Simulation summary

vapor-phase Te(CF3)2 splitting into neutral Te(CF3) and CF3 fragments was studied in CCSD(T)//ωB97X-D3(BJ) (remark: not checked against measurements), where its BDE at 0 K equals 2.15 eV.
the gas-phase dissociation NiCl2(tmeda) → NiCl(tmeda) + Cl (tmeda: tetramethylethylenediamine) was studied in PBE0-D3(BJ)//ωB97X-D3(BJ) (remark: not checked against measurements), where its BDE at 0 K equals 3.70 eV.
Within B2GP-PLYP-D3(BJ)//ωB97X-D3(BJ), the gas-phase dissociation YCp2(SH) → YCp2 + SH (remark: not checked against measurements) is found to have a BDE at 0 K of 4.34 eV.
vapor-phase Y(OAc)3 splitting into neutral Y(OAc)2 and OAc fragments was studied in PBE0-D3(BJ)//ωB97X-D3(BJ) (remark: not checked against measurements), where its BDE at 0 K equals 5.87 eV.
the gas-phase dissociation SbH2(NHtBu) → SbH(NHtBu) + H was studied in B2GP-PLYP-D3(BJ)//ωB97X-D3(BJ) (remark: not checked against measurements), where its BDE at 0 K equals 2.56 eV.
the gas-phase dissociation SiF3(hmds) → SiF2(hmds) + F (hmds: bis(trimethylsilyl)amido) was studied in B2GP-PLYP-D3(BJ)//ωB97X-D3(BJ) (remark: not checked against measurements), where its BDE at 0 K equals 6.99 eV.
the gas-phase dissociation CoCp(CO)(py) → CoCp(py) + CO (py: pyridine) was studied in B2GP-PLYP-D3(BJ)//ωB97X-D3(BJ) (remark: not checked against measurements; a ground state's spin is unsure; spin-contaminated), where its BDE at 0 K equals 0.46 eV.
the gas-phase dissociation V(NtBu)Br3 → V(NtBu)Br2 + Br was studied in B2GP-PLYP-D3(BJ)//ωB97X-D3(BJ) (remark: not checked against measurements; the double hybrid and the other functionals disagree; spin-contaminated), where its BDE at 0 K equals 4.37 eV.
the gas-phase dissociation Y(NH2)(NEtMe)2 → Y(NEtMe)2 + NH2 was studied in B2GP-PLYP-D3(BJ)//ωB97X-D3(BJ) (remark: not checked against measurements), where its BDE at 0 K equals 4.16 eV.
the gas-phase dissociation Nb(O)H(OiPr)2 → Nb(O)H(OiPr) + OiPr was studied in B2GP-PLYP-D3(BJ)//ωB97X-D3(BJ) (remark: not checked against measurements), where its BDE at 0 K equals 5.13 eV.
the gas-phase dissociation AsMe2(OiPr) → AsMe(OiPr) + CH3 was studied in r2SCAN-D4//ωB97X-D3(BJ) (remark: not checked against measurements), where its BDE at 0 K equals 2.44 eV.
vapor-phase PH2(NiPr2) splitting into neutral PH2 and NiPr2 fragments was studied in PBE0-D3(BJ)//ωB97X-D3(BJ) (remark: not checked against measurements), where its BDE at 0 K equals 2.62 eV.
the gas-phase dissociation RhCp(vtms)(CO) → RhCp(vtms) + CO (vtms: vinyltrimethylsilane) was studied in PBE0-D3(BJ)//ωB97X-D3(BJ) (remark: not checked against measurements), where its BDE at 0 K equals 1.85 eV.
the gas-phase dissociation AsH(NEt2)2 → AsH(NEt2) + NEt2 was studied in PBE0-D3(BJ)//ωB97X-D3(BJ) (remark: not checked against measurements), where its BDE at 0 K equals 2.09 eV.
the gas-phase dissociation Co(C2Me2)(CO)2(NO) → Co(CO)2(NO) + MeC≡CMe (C2Me2: 2-butyne) was studied in r2SCAN-D4//ωB97X-D3(BJ) (remark: not checked against measurements), where its BDE at 0 K equals 1.26 eV.
Within PBE0-D3(BJ)//ωB97X-D3(BJ), the gas-phase dissociation TiCl3(Me-amd) → TiCl2(Me-amd) + Cl (Me-amd: N,N'-dimethylacetamidinato) (remark: not checked against measurements) is found to have a BDE at 0 K of 3.32 eV.